Computed values

formula & space group & system & method & remark & electron affinity (EA) [eV] & experiment \\
\hline
2H-SiC(10$\bar{1}$0) surface & P6$_{3}$mc & 8.0 Å film, hydrogen-capped & LDA & - & 2.03 & - \\
SiGe$_{5}$(100) surface & I$\bar{4}$m2 & 6.0 Å film, hydrogen-capped & HSE06@PBE & - & 2.82 & - \\
TaVO$_{5}$ & P2$_{1}$/m & ultrathin sheet, 2 layers & PBEsol & - & 6.72 & - \\
BiAlO$_{3}$(100) surface & C2/m & 11.8 Å film & HSE06@PBE & - & 3.24 & - \\
HInO$_{2}$(100) surface & Pmn2$_{1}$ & 16.7 Å film & PBE+D4 & - & 4.88 & - \\
brookite TiO$_{2}$(010) surface & - & 9.3 Å film & PBE & - & 5.24 & TiO2 (phase not stated): electron affinity = 4.2 eV (approximate, solar cell photoanode) \\
1T-HfS$_{2}$ & P$\bar{3}$m1 & ultrathin sheet, 4 layers & r²SCAN & - & 5.22 & - \\
hexagonal La$_{2}$O$_{3}$(0001) surface & P$\bar{3}$m1 & 6.2 Å film & revPBE & - & 1.58 & La2O3 (P-3m1): electron affinity = 1.9 eV \\
2H-WTe$_{2}$ & P6$_{3}$/mmc & ultrathin sheet, 4 layers & PBE+rVV10L & - & 3.77 & - \\
Zn3SSe2 & Cmc21 & (100) surface, 11.7 Å film & PBEsol & - & 3.78 & - \\
In$_{3}$P$_{2}$Sb(010) surface & Imm2 & 12.9 Å film & PBE & - & 4.12 & - \\
ordered AlAs$_{0.5}$P$_{0.5}$(010) surface & Pmc2$_{1}$ & 20.4 Å film & r²SCAN & - & 3.93 & - \\
ordered GeS$_{0.5}$Se$_{0.5}$ & - & ultrathin sheet & PBEsol & - & 3.38 & - \\
Ga$_{2}$O$_{3}$ & - & thin film exposing the (100) face, about 12 Å thick, with Al for the outermost Ga & PBEsol & - & 4.23 & - \\
ordered ZnS$_{0.5}$Se$_{0.5}$(11$\bar{2}$0) surface & R3m & 3.9 Å film & PBE+D3(BJ) & - & 3.22 & - \\
ordered AlP$_{0.5}$Sb$_{0.5}$(11$\bar{2}$0) surface & P3m1 & 6.1 Å film & PBEsol & - & 4.63 & - \\
In$_{2}$O$_{3}$(0001) surface & P3$_{1}$21 & 9.8 Å film & PBEsol & - & 6.37 & In2O3 (Ia-3): electron affinity = 4.5 eV \\
HgZnSeTe & R3m & (11-20) surface, 4.4 Å film & PBE & - & 3.73 & - \\
Mo3SSe3Te2 & - & sheet & PBEsol & doubtful & 3.84 & - \\
Mg4CaZnCl12 & - & sheet & HSE06 & - & 2.57 & - \\
AlN(110) surface & F$\bar{4}$3m & 9.3 Å film & LAK & - & 2.70 & AlN (phase not stated): electron affinity = 1.9 eV (clean surface, approximate) \\
ordered Mo$_{0.5}$W$_{0.5}$S$_{2}$ & - & ultrathin sheet & LDA & - & 4.19 & - \\
Al2AsBi & P3m1 & (11-20) surface, 8.6 Å film & B3LYP & - & 3.17 & - \\
β-Ge3N4 & P63/m & (0001) surface, 6.1 Å film & PBE0@PBE & - & 4.17 & - \\
alpha-cadmium(II) sulfate (100) & - & film thickness 6.5 Å & LDA & - & 5.07 & - \\
SnPtS4 & P2/m & sheet, 1 layer & rev-vdW-DF2 & - & 5.08 & - \\
chalcopyrite Ga$_{0.5}$Al$_{0.5}$P(110) surface & - & 5.8 Å film & PBEsol & - & 5.18 & - \\
ordered Hg$_{0.5}$Zn$_{0.5}$Te(11$\bar{2}$0) surface & R3m & 8.8 Å film & HSE06 & - & 3.59 & - \\
Na4H3F & P4/mmm & (110) surface, 4.7 Å film & PBEsol & - & 0.97 & - \\
SrTe & - & thin film exposing the (001) face, about 13 Å thick, with Ca for the outermost Sr & LAK & - & 2.78 & - \\
hexagonal GeO$_{2}$(0001) surface & - & 5.7 Å film & PBEsol & - & 6.22 & - \\
Sn$_{3}$SeTe$_{2}$(010) surface & C2/m & 13.1 Å film & r²SCAN & - & 3.88 & - \\